Calculations on Cs$_{4}$GeSe$_{4}$ (space group No. 137) with r2SCAN+rVV10 yield a basal-plane hole effective mass of 3.1 m_0 and a m*$_{h}$,∥c of 2.2 m_0. Calculations on potassium sodium osmium oxide (K$_{3}$NaOs$_{2}$O$_{8}$) (space group No. 164) with r2SCAN yield a basal-plane hole effective mass of 9.5 m_0 and a m*$_{h}$,∥c of 41 m_0. With r2SCAN, we obtain for strontium scandium fluoride (SrScF$_{5}$) (space group No. 71) a hole eff. mass (a direction) of 9.7 m_0, a m*$_{h}$,∥c of 11 m_0 and a b-axis hole effective mass of 16 m_0. With r2SCAN+rVV10, we obtain for BiRaO$_{2}$Br (space group No. 63) a hole eff. mass (a direction) of 1.4 m_0, a m*$_{h}$,∥c of 3.3 m_0 and a b-axis hole effective mass of 43 m_0. With r2SCAN+rVV10, we obtain for C30H24N4O2 (space group P1) a hole mass 8° off the a-axis of 5.6 m_0 and an effective mass of holes at an angle of 11° to [01$\bar{1}$] of 45 m_0. Calculations on ScNiON (space group No. 123) with r2SCAN yield a basal-plane hole effective mass of 0.32 m_0 and a m*$_{h}$,∥c of 1.9 m_0. With r2SCAN, we obtain for calcium pyroniobate (Ca$_{2}$Nb$_{2}$O$_{7}$) (space group No. 12) a valence-band hole effective mass at an angle of 4° to c of 2.3 m_0, a hole effective mass at 4 degrees from the direction perpendicular to the bc plane of 3.2 m_0 and a b-axis hole effective mass of 5.6 m_0. With r2SCAN, we obtain for Ga$_{2}$Si$_{2}$O$_{7}$ (space group No. 12) a hole mass 3° off the a-axis of 1.8 m_0, a hole effective mass m$_{h}$* at 3° from the (001) normal of 6.2 m_0 and a b-axis hole effective mass of 7.1 m_0. With r2SCAN+U, we obtain for Mn2P3O10 (space group P-1) an effective mass of holes at an angle of 16° to [11$\bar{1}$] of 3.5 m_0, an effective mass of holes at an angle of 23° to [1$\bar{1}$1] of 9.6 m_0 and an effective mass of holes at an angle of 16° to [1$\bar{1}$$\bar{1}$] of 27 m_0. With r2SCAN+U, we obtain for potassium vanadium oxide (K$_{3}$V$_{3}$O$_{8}$) (space group No. 164) a basal-plane hole effective mass of 3.3 m_0. With r2SCAN+rVV10, we obtain for rubidium silver sulfide (Rb$_{3}$AgS$_{2}$) (space group No. 167) a basal-plane hole effective mass of 11 m_0 and a m*$_{h}$,∥c of 12 m_0. Calculations on magnesium cobalt chloride (Mg$_{2}$CoCl$_{6}$) (space group No. 162) with r2SCAN+U+rVV10 yield a basal-plane hole effective mass of 11 m_0 and a m*$_{h}$,∥c of 32 m_0. Calculations on copper aluminum fluoride (Cu$_{2}$AlF$_{6}$) (space group No. 58) with r2SCAN yield a m*$_{h}$,∥c of 16 m_0 and a hole eff. mass (a direction) of 39 m_0. Calculations on bromophenylboronic acid (C$_{6}$H$_{6}$BBrO$_{2}$) (space group No. 2) with r2SCAN+rVV10 yield a hole eff. mass (a direction) of 1.6 m_0 and an effective mass of holes at an angle of 13° to [011] of 34 m_0. Calculations on barium tin phosphide (Ba$_{3}$Sn$_{2}$P$_{4}$) (space group No. 14) with r2SCAN+rVV10 yield an effective mass of holes at an angle of 13° to [10$\bar{1}$] of 1.2 m_0, a b-axis hole effective mass of 2.9 m_0 and an effective mass of holes at an angle of 13° to [101] of 3.2 m_0. Calculations on arsenic triselenide (As$_{2}$Se$_{3}$) (space group No. 11) with r2SCAN+rVV10 yield a hole effective mass at 23 degrees from the direction perpendicular to the bc plane of 0.26 m_0, a b-axis hole effective mass of 0.80 m_0 and an effective mass of holes at an angle of 6° to [10$\bar{1}$] of 1.1 m_0. Calculations on CASN (CaAlSiN$_{3}$) (space group No. 4) with r2SCAN yield a hole effective mass m$_{h}$* at 4° from the (001) normal of 1.1 m_0, a hole mass 4° off the a-axis of 3.4 m_0 and a b-axis hole effective mass of 4.4 m_0. With r2SCAN+rVV10, we obtain for K$_{6}$H$_{2}$Cl$_{3}$F (space group No. 12) a b-axis hole effective mass of 3.5 m_0. With r2SCAN+U+rVV10, we obtain for Cs2KMn2Cl7 (space group I4/mmm) a basal-plane hole effective mass of 7.8 m_0 and a m*$_{h}$,∥c of 6.3 m_0. Calculations on copper scandium tin selenide (CuScSnSe$_{3}$) (space group No. 62) with r2SCAN yield a b-axis hole effective mass of 0.75 m_0, a hole eff. mass (a direction) of 2.2 m_0 and a m*$_{h}$,∥c of 2.7 m_0. Calculations on potassium aluminum tungsten oxide (K$_{5}$AlW$_{6}$O$_{22}$) (space group No. 5) with r2SCAN yield a hole mass 20° off the a-axis of 26 m_0 and a b-axis hole effective mass of 29 m_0. Calculations on thallium barium cerium selenide (Tl$_{2}$BaCeSe$_{4}$) (space group No. 10) with r2SCAN+rVV10 yield a m$_{h}$* (⊥ ab plane) of 0.48 m_0, a b-axis hole effective mass of 0.67 m_0 and a hole eff. mass (a direction) of 1.5 m_0. Calculations on K2LiRuF6 (space group I4/mmm) with r2SCAN yield a basal-plane hole effective mass of 12 m_0 and a m*$_{h}$,∥c of 5.7 m_0. Calculations on CuCs$_{3}$TeS$_{9}$ (space group No. 64) with r2SCAN+rVV10 yield a hole eff. mass (a direction) of 2.4 m_0 and a m*$_{h}$,∥c of 5.3 m_0.